Simulation summary

Ag2Al2Se2TeS [P1], at 2 gigapascals / CAM-B3LYP / calculated band gap E_g: 5.07 eV
RhAgCu4 [F-43m] / HISS / calculated band gap E_g: 0.00 eV
Al2B3P4Sb [R3m], constrained to the Al2B3P4As lattice / HSE06 / calculated band gap E_g: 0.81 eV
LaPtSb [I41md] / HSE06 / calculated band gap E_g: 0.00 eV